Calculated properties

Within DFT-r2SCAN, a (100) slab of SrPdP (space group I4$_1$md, #109) (8.4 Å slab) is found to have a near-Fermi-level density of states (DOS, window half-width ≈ 0.2 eV) of 0.623 states/eV per atom.
A (0001) slab of ScPt$_2$Zn$_2$Ga$_2$ (space group R$\bar{3}$m, #166) (6.9 Å slab) was studied in r2SCAN+SOC, where its near-Fermi-level density of states (DOS, window half-width ≈ 0.2 eV) equals 0.486 states/eV per atom.
Within DFT-PBEsol, a (001) slab of Cu$_3$Nb$_2$O$_8$ (space group P$\bar{1}$, #2) (17.3 Å slab) (remark: not the ground state) is found to have a near-Fermi-level density of states (DOS, window half-width ≈ 0.2 eV) of 0.205 states/eV per atom, a degree of spin polarisation around E$_F$ of 22.32 % and a largest local magnetic moment (spin contribution) of 0.575 Bohr magnetons.
quaternary Heusler MnRhCoSn (space group F$\bar{4}$3m, #216) was studied in DFT-HSE06, where its near-Fermi-level density of states (DOS, window half-width ≈ 0.2 eV) equals 0.286 states/eV per atom, its degree of spin polarisation around E$_F$ equals 12.64 % and its largest local magnetic moment (spin contribution) equals 4.029 Bohr magnetons.
A (100) slab of Pd$_2$Au$_2$Ag$_3$ (space group C2/m, #12) (8.8 Å slab) was studied in MS-B86bl, where its near-Fermi-level density of states (DOS, window half-width ≈ 0.2 eV) equals 0.287 states/eV per atom.
Within DFT-r2SCAN, Pd2Te2SeS (space group P3m1) is found to have a near-Fermi-level density of states (DOS, window half-width ≈ 0.2 eV) of 0.387 states/eV per atom.
A (010) slab of Pt$_5$NiGe$_3$ (space group Amm2, #38) (17.3 Å slab) was studied in HISS, where its near-Fermi-level density of states (DOS, window half-width ≈ 0.2 eV) equals 0.156 states/eV per atom.
A (110) surface slab of MnCoPtGa (approximately 8 Å thick) was studied in SOGGA, where its near-Fermi-level density of states (DOS, window half-width ≈ 0.2 eV) equals 0.618 states/eV per atom, its degree of spin polarisation around E$_F$ equals -10.25 % and its largest local magnetic moment (spin contribution) equals 3.690 Bohr magnetons.